DFT results

r2SCAN+U gives monoclinic CrP4O12 (C2/c) a volume of 12.2 Å³ per atom.

DFT-r2SCAN gives hexagonal Pd2Mg3Sr (P6/mmm) a volume of 21.9 Å³ per atom.